First-principles data

- Pb4SnS5 in C2/m, P substituting for S (next to 5 Pb and 1 Sn), 1 in 15: PET-MAD-S 1.6 (machine-learned potential) substitution energy E_sub 1.39 eV
- α-PbO2, Ge_Pb defect, site fraction 1/8: HSE06 hybrid DFT (remark: doubtful: it includes the strain energy of another functional's geometry) substitution energy E_sub -2.05 eV
- ZnAlSiN3 in P1, B substituting for Al, 1 in 6: HSE06 hybrid DFT (remark: doubtful: it includes the strain energy of another functional's geometry) substitution energy E_sub 2.12 eV
- BiCu4Ag in No. 216, Pd_Cu defect, site fraction 1/16: MS0 (remark: doubtful: it includes the strain energy of another functional's geometry) substitution energy E_sub -0.44 eV
- Y8Sb3Te4 in No. 12, Nb_Sb defect (site 1 of 2), site fraction 1/6: r2SCAN meta-GGA substitution energy E_sub 5.04 eV
- CoPtO2 delafossite, Cl_O defect, site fraction 1/14: HSE06 hybrid DFT (remark: doubtful: it includes the strain energy of another functional's geometry) substitution energy E_sub 4.38 eV
- Nb3S4 in No. 164, Zr_Nb defect (site 1 of 2), site fraction 1/12: r2SCAN+D3(BJ) substitution energy E_sub -1.42 eV
- Ta2WMoSe8 in P3m1, P substituting for Se (site 1 of 8), 1 in 24: r2SCAN+SOC (remark: doubtful: it includes the strain energy of another functional's geometry) substitution energy E_sub 1.43 eV
- ZrNi2Si2 in I4/mmm, Ge substituting for Ni, 1 in 10: vdW-DF2 (remark: doubtful: it includes the strain energy of another functional's geometry) substitution energy E_sub 2.80 eV
- geikielite (MgTiO3) in R-3, Rh substituting for Ti, 1 in 8: r2SCAN+rVV10 (remark: doubtful: it includes the strain energy of another functional's geometry) substitution energy E_sub 8.34 eV
- GaPSe4 in No. 112, S_Se defect, site fraction 1/32: HSE06+D3(BJ) (remark: doubtful: it includes the strain energy of another functional's geometry) substitution energy E_sub -0.35 eV
- modified spinel Zn2SiO4, In_Zn defect (site 2 of 3), site fraction 1/8: MACE-MPA-0 (machine-learned potential) substitution energy E_sub 0.74 eV
- Ga7BAs4Sb4 in No. 38, In_Ga defect (site 3 of 5), site fraction 1/14: SCAN+rVV10 (remark: doubtful: it includes the strain energy of another functional's geometry) substitution energy E_sub 0.25 eV
- Pb2SeTe in No. 6, Bi_Te defect (site 3 of 3), site fraction 1/6: PET-MAD-S 1.6 (machine-learned potential) substitution energy E_sub 1.33 eV
- MnWVTi in No. 216, Li_Mn defect, site fraction 1/8: AM05 (remark: doubtful: it includes the strain energy of another functional's geometry) substitution energy E_sub 2.47 eV
- SnZnCu2S4 in No. 121, Zr_Sn defect, site fraction 1/4: DFT (PBEsol) substitution energy E_sub -2.53 eV